Computed values

With r2SCAN+rVV10, we obtain for In2BaBr4 (I-42d, No. 122) a change of the mean refractive index with pressure of 45.37 10⁻³ per GPa, a largest stress-optic coefficient of 35.1 per TPa, a largest acousto-optic figure of merit for longitudinal sound of 103.23 10⁻¹⁵ s³/kg and a largest Brillouin figure n⁷p²/ρv of 1069.8 10⁻⁹ m² s/kg.
Calculations on lanthanum oxytelluride (I4/mmm, No. 139) with r2SCAN+rVV10 yield a change of the mean refractive index with pressure of 5.58 10⁻³ per GPa, a largest stress-optic coefficient of 7.3 per TPa, a largest acousto-optic figure of merit for longitudinal sound of 3.87 10⁻¹⁵ s³/kg and a largest Brillouin figure n⁷p²/ρv of 159 10⁻⁹ m² s/kg.
Calculations on LuMg2SbO6 (R3) with DFT-r2SCAN yield a change of the mean refractive index with pressure of -0.73 10⁻³ per GPa, a largest stress-optic coefficient of 3.7 per TPa, a largest acousto-optic figure of merit for longitudinal sound of 0.56 10⁻¹⁵ s³/kg and a largest Brillouin figure n⁷p²/ρv of 7.8 10⁻⁹ m² s/kg.
Calculations on lithium gallium hydride (I-4, No. 82) with r2SCAN+rVV10 yield a change of the mean refractive index with pressure of 97.91 10⁻³ per GPa and a largest Brillouin figure n⁷p²/ρv of 859.9 10⁻⁹ m² s/kg.
With r2SCAN+rVV10, we obtain for SnPbLi2S4 (I-42m, No. 121) a change of the mean refractive index with pressure of 21.16 10⁻³ per GPa, a largest stress-optic coefficient of 54.79 per TPa, a largest acousto-optic figure of merit for longitudinal sound of 75.8 10⁻¹⁵ s³/kg and a largest Brillouin figure n⁷p²/ρv of 892.5 10⁻⁹ m² s/kg.
Calculations on AlRb2BO4 (F-43m, No. 216) with DFT-r2SCAN yield a change of the mean refractive index with pressure of 1.28 10⁻³ per GPa, a largest stress-optic coefficient of 1.59 per TPa, a largest acousto-optic figure of merit for longitudinal sound of 0.16 10⁻¹⁵ s³/kg and a largest Brillouin figure n⁷p²/ρv of 15.1 10⁻⁹ m² s/kg.
With DFT-r2SCAN, we obtain for NaHSe (Pmn21) a change of the mean refractive index with pressure of 28.67 10⁻³ per GPa, a largest stress-optic coefficient of 47.79 per TPa and a largest acousto-optic figure of merit for longitudinal sound of 96 10⁻¹⁵ s³/kg.
With r2SCAN+rVV10, we obtain for Al2BaTeI6 (P1, No. 1) a change of the mean refractive index with pressure of 118.43 10⁻³ per GPa, a largest stress-optic coefficient of 51.12 per TPa, a largest acousto-optic figure of merit for longitudinal sound of 410.3 10⁻¹⁵ s³/kg and a largest Brillouin figure n⁷p²/ρv of 1302.8 10⁻⁹ m² s/kg.
Calculations on V2BeO6 (C2, No. 5) with DFT-r2SCAN yield a change of the mean refractive index with pressure of 33.07 10⁻³ per GPa, a largest stress-optic coefficient of 30.88 per TPa, a largest acousto-optic figure of merit for longitudinal sound of 22.92 10⁻¹⁵ s³/kg and a largest Brillouin figure n⁷p²/ρv of 822.4 10⁻⁹ m² s/kg.
With r2SCAN+rVV10, we obtain for Tl4HgBr6 (P4/mnc) a change of the mean refractive index with pressure of 64.52 10⁻³ per GPa, a largest stress-optic coefficient of 54 per TPa, a largest acousto-optic figure of merit for longitudinal sound of 222.46 10⁻¹⁵ s³/kg and a largest Brillouin figure n⁷p²/ρv of 1166.3 10⁻⁹ m² s/kg.
Calculations on KSbS2 (C2/c, No. 15) with r2SCAN+rVV10 yield a change of the mean refractive index with pressure of 71.10 10⁻³ per GPa, a largest acousto-optic figure of merit for longitudinal sound of 249.61 10⁻¹⁵ s³/kg and a largest Brillouin figure n⁷p²/ρv of 3456 10⁻⁹ m² s/kg.
Calculations on KAsSe2 (P-1, No. 2) with r2SCAN+rVV10 yield a change of the mean refractive index with pressure of 99.10 10⁻³ per GPa and a largest acousto-optic figure of merit for longitudinal sound of 367.86 10⁻¹⁵ s³/kg.
Calculations on zavaritskite (bismuth oxyfluoride) with r2SCAN+rVV10 yield a change of the mean refractive index with pressure of 2.49 10⁻³ per GPa, a largest stress-optic coefficient of 8.22 per TPa and a largest acousto-optic figure of merit for longitudinal sound of 9.40 10⁻¹⁵ s³/kg.
With r2SCAN+rVV10, we obtain for ordered CuI0.5Br0.5 (I-42d, No. 122) a change of the mean refractive index with pressure of 10.08 10⁻³ per GPa, a largest stress-optic coefficient of 59.2 per TPa, a largest acousto-optic figure of merit for longitudinal sound of 17.65 10⁻¹⁵ s³/kg and a largest Brillouin figure n⁷p²/ρv of 513.7 10⁻⁹ m² s/kg.
With r2SCAN+rVV10, we obtain for cesium hexafluorobromate (R-3, No. 148) a change of the mean refractive index with pressure of 28.92 10⁻³ per GPa, a largest acousto-optic figure of merit for longitudinal sound of 23.8 10⁻¹⁵ s³/kg and a largest Brillouin figure n⁷p²/ρv of 232.5 10⁻⁹ m² s/kg.
Calculations on calcium hexafluorotitanate (R-3, No. 148) with r2SCAN+rVV10 yield a change of the mean refractive index with pressure of 29.91 10⁻³ per GPa, a largest stress-optic coefficient of 13.9 per TPa, a largest acousto-optic figure of merit for longitudinal sound of 15.92 10⁻¹⁵ s³/kg and a largest Brillouin figure n⁷p²/ρv of 175.1 10⁻⁹ m² s/kg.
With r2SCAN+rVV10, we obtain for Ag2BaSiSe4 (I222, No. 23) a change of the mean refractive index with pressure of 32.84 10⁻³ per GPa, a largest stress-optic coefficient of 25.65 per TPa, a largest acousto-optic figure of merit for longitudinal sound of 65.44 10⁻¹⁵ s³/kg and a largest Brillouin figure n⁷p²/ρv of 1581 10⁻⁹ m² s/kg.
Calculations on Au2S (Pn-3m) with r2SCAN+rVV10 yield a change of the mean refractive index with pressure of 14.01 10⁻³ per GPa, a largest stress-optic coefficient of 85.8 per TPa, a largest acousto-optic figure of merit for longitudinal sound of 26.19 10⁻¹⁵ s³/kg and a largest Brillouin figure n⁷p²/ρv of 607 10⁻⁹ m² s/kg.
Calculations on Li2NaPH2 (Pmc2_1, No. 26) with DFT-r2SCAN yield a change of the mean refractive index with pressure of 22.01 10⁻³ per GPa, a largest stress-optic coefficient of 20.89 per TPa, a largest acousto-optic figure of merit for longitudinal sound of 21.66 10⁻¹⁵ s³/kg and a largest Brillouin figure n⁷p²/ρv of 1389.7 10⁻⁹ m² s/kg.
Calculations on strontium hydride iodide (P4/nmm, No. 129) with DFT-r2SCAN yield a change of the mean refractive index with pressure of 89.18 10⁻³ per GPa, a largest stress-optic coefficient of 73.64 per TPa and a largest acousto-optic figure of merit for longitudinal sound of 473 10⁻¹⁵ s³/kg.
With r2SCAN+rVV10, we obtain for β-mercuric chromate a change of the mean refractive index with pressure of 22.51 10⁻³ per GPa, a largest stress-optic coefficient of 82.73 per TPa and a largest acousto-optic figure of merit for longitudinal sound of 48.69 10⁻¹⁵ s³/kg.
Calculations on orthorhombic praseodymium gallate with DFT-r2SCAN yield a change of the mean refractive index with pressure of -0.74 10⁻³ per GPa, a largest stress-optic coefficient of 3.52 per TPa, a largest acousto-optic figure of merit for longitudinal sound of 0.76 10⁻¹⁵ s³/kg and a largest Brillouin figure n⁷p²/ρv of 9.1 10⁻⁹ m² s/kg.
With r2SCAN+rVV10, we obtain for ordered TlBr0.5Cl0.5 (R-3m, No. 166) a change of the mean refractive index with pressure of 52.62 10⁻³ per GPa, a largest stress-optic coefficient of 245.14 per TPa, a largest acousto-optic figure of merit for longitudinal sound of 229.28 10⁻¹⁵ s³/kg and a largest Brillouin figure n⁷p²/ρv of 2281 10⁻⁹ m² s/kg.
With r2SCAN+rVV10, we obtain for HgCsBr3 (Pmm2, No. 25) a change of the mean refractive index with pressure of 50.87 10⁻³ per GPa, a largest stress-optic coefficient of 65.2 per TPa, a largest acousto-optic figure of merit for longitudinal sound of 119.79 10⁻¹⁵ s³/kg and a largest Brillouin figure n⁷p²/ρv of 992.3 10⁻⁹ m² s/kg.
Calculations on yellow-phase rubidium lead iodide with r2SCAN+rVV10 yield a change of the mean refractive index with pressure of 63.30 10⁻³ per GPa, a largest stress-optic coefficient of 76.56 per TPa, a largest acousto-optic figure of merit for longitudinal sound of 160.2 10⁻¹⁵ s³/kg and a largest Brillouin figure n⁷p²/ρv of 1233 10⁻⁹ m² s/kg.
With r2SCAN+rVV10, we obtain for ordered PbBr0.5Cl1.5 (Pmn2_1, No. 31) a change of the mean refractive index with pressure of 31.56 10⁻³ per GPa, a largest stress-optic coefficient of 24.5 per TPa, a largest acousto-optic figure of merit for longitudinal sound of 71.14 10⁻¹⁵ s³/kg and a largest Brillouin figure n⁷p²/ρv of 970 10⁻⁹ m² s/kg.
With r2SCAN+rVV10, we obtain for PtLi2H4 (I4/mmm, No. 139) a change of the mean refractive index with pressure of 22.28 10⁻³ per GPa, a largest stress-optic coefficient of 39.1 per TPa, a largest acousto-optic figure of merit for longitudinal sound of 28.89 10⁻¹⁵ s³/kg and a largest Brillouin figure n⁷p²/ρv of 521 10⁻⁹ m² s/kg.
With DFT-r2SCAN, we obtain for PbFCl-type lanthanum fluorosulfide a change of the mean refractive index with pressure of 3.73 10⁻³ per GPa, a largest stress-optic coefficient of 12.91 per TPa, a largest acousto-optic figure of merit for longitudinal sound of 6.66 10⁻¹⁵ s³/kg and a largest Brillouin figure n⁷p²/ρv of 190.3 10⁻⁹ m² s/kg.
Calculations on TiMgNa2S4 (Pc, No. 7) with DFT-r2SCAN yield a change of the mean refractive index with pressure of 19.47 10⁻³ per GPa, a largest stress-optic coefficient of 32.63 per TPa, a largest acousto-optic figure of merit for longitudinal sound of 15.57 10⁻¹⁵ s³/kg and a largest Brillouin figure n⁷p²/ρv of 355.3 10⁻⁹ m² s/kg.
With r2SCAN+rVV10, we obtain for ZnNH2Cl (I2_12_12_1, No. 24) a change of the mean refractive index with pressure of 27.21 10⁻³ per GPa, a largest stress-optic coefficient of 20.5 per TPa, a largest acousto-optic figure of merit for longitudinal sound of 22.2 10⁻¹⁵ s³/kg and a largest Brillouin figure n⁷p²/ρv of 363.9 10⁻⁹ m² s/kg.
With r2SCAN+rVV10, we obtain for LiK2BP2 (P2_1/c, No. 14) a change of the mean refractive index with pressure of 33.17 10⁻³ per GPa, a largest stress-optic coefficient of 36.07 per TPa, a largest acousto-optic figure of merit for longitudinal sound of 48.65 10⁻¹⁵ s³/kg and a largest Brillouin figure n⁷p²/ρv of 1906 10⁻⁹ m² s/kg.
With DFT-r2SCAN, we obtain for Tl2OHCl (P2_1/m, No. 11) a change of the mean refractive index with pressure of 86.70 10⁻³ per GPa, a largest stress-optic coefficient of 100.25 per TPa, a largest acousto-optic figure of merit for longitudinal sound of 388.04 10⁻¹⁵ s³/kg and a largest Brillouin figure n⁷p²/ρv of 2104.5 10⁻⁹ m² s/kg.